At the PBE+U level, Mg3Tm [Pm-3m] shows a DOS near E_F (about ±0.2 eV) of 0.717 states/eV per atom, an average v_F of 6.483 10⁵ m/s, a spin polarization near the Fermi level of 0.61 % and a maximum local spin moment of 1.028 μB.
At the LDA level, Tl2SbBi [P4/mmm] shows a DOS near E_F (about ±0.2 eV) of 0.467 states/eV per atom, a polycrystalline shear modulus in the Voigt-Reuss-Hill approximation of 15.16 GPa, a Hill-averaged Young's modulus of 41.21 GPa and a Poisson's ratio ν_H in the Hill approximation of 0.359.
According to LDA, 1T-niobium(IV) selenide [P-3m1] has a DOS near E_F (about ±0.2 eV) of 0.554 states/eV per atom and an average v_F of 5.091 10⁵ m/s.
According to vdW-DF, W4Mo3 [Fmm2] has a DOS near E_F (about ±0.2 eV) of 0.519 states/eV per atom.